PdNa2H2 (space group I4/mmm), relaxed using the r2SCAN functional by r2SCAN meta-GGA → Fermi velocity averaged over the Fermi surface 5.06 ×10⁵ m/s
a free-standing (011) film of 8 cation layers cut from polar orthorhombic (Pca21) ZrO2, polar axis c, with 3 × (O replaced by 2 F) on each face per 38 Å² cell by r2SCAN+rVV10 (remark: not checked against measurements) → energy of the parent bulk crystal relative to the bulk monoclinic (P21/c) phase 34.8 meV per cation, vacuum level difference between the polar faces (positive minus negative) -1.73 eV